Calculated properties

We ran transition-state theory on r2SCAN+rVV10 with PBEsol's prefactor on a lone Cu adatom at a square-microfaceted A step on Rh(111) (remark: this method missed its lab check on barriers; the slab's magnetism may be an artefact) and found that its rate per path of hopping on the terrace (25 °C) is 1.9e+10 s⁻¹ and its rate per path of hopping on the terrace (100 °C) is 4.9e+10 s⁻¹.
When a single Ir adatom at a B step (with a triangular microfacet), with Ta in every second site of its edge, of Ir(111) is calculated with transition-state theory on RPBE with r2SCAN+rVV10's prefactor (remark: the same calculation in r2SCAN+rVV10 missed its lab check on barriers; the added element's arrangement is assumed), the rate per path of hopping on the terrace (25 °C) is 45000 s⁻¹, the rate per path of hopping on the terrace (100 °C) is 1.6e+06 s⁻¹, the rate per path of hopping on the terrace (250 °C) is 9.8e+07 s⁻¹ and the rate per path of hopping on the terrace (400 °C) is 9.4e+08 s⁻¹.
When a single Cu adatom at an A-type step on Cu(111) with Bi in every other edge site is calculated with transition-state theory on PBEsol with r2SCAN+rVV10's prefactor (remark: the same calculation in r2SCAN+rVV10 missed its lab check on barriers; the adatom is metastable, as it's lower once it enters or rearranges the surface; the added element's arrangement is assumed; only a scale, as the barrier is under 3 kT), the rate per path of hopping on the terrace (25 °C) is 1.3e+11 s⁻¹, the rate per path of hopping on the terrace (100 °C) is 2.2e+11 s⁻¹, the rate per path of hopping on the terrace (250 °C) is 4.1e+11 s⁻¹ and the rate per path of hopping on the terrace (400 °C) is 5.8e+11 s⁻¹.
When a Ta monomer at a close-packed step on Mo(110) is calculated with transition-state theory on PBEsol with r2SCAN+rVV10's prefactor (remark: the same calculation in r2SCAN+rVV10 missed its lab check on barriers), the rate per path of hopping on the terrace (25 °C) is 430 s⁻¹, the rate per path of hopping on the terrace (100 °C) is 35000 s⁻¹, the rate per path of hopping on the terrace (250 °C) is 5.3e+06 s⁻¹ and the rate per path of hopping on the terrace (400 °C) is 8.5e+07 s⁻¹.
We ran transition-state theory on PBEsol on a single Ru adatom at an A step (with a square microfacet), with Sn in every third site of its edge, of Ru(0001) (remark: the same calculation in r2SCAN+rVV10 missed its lab check on barriers; the adatom is metastable, as it's lower once it enters or rearranges the surface; functionals disagree on its spin; the added element's arrangement is assumed) and found that its rate per path of hopping on the terrace (25 °C) is 0.074 s⁻¹, its rate per path of hopping on the terrace (100 °C) is 41 s⁻¹, its rate per path of hopping on the terrace (250 °C) is 55000 s⁻¹ and its rate per path of hopping on the terrace (400 °C) is 3e+06 s⁻¹.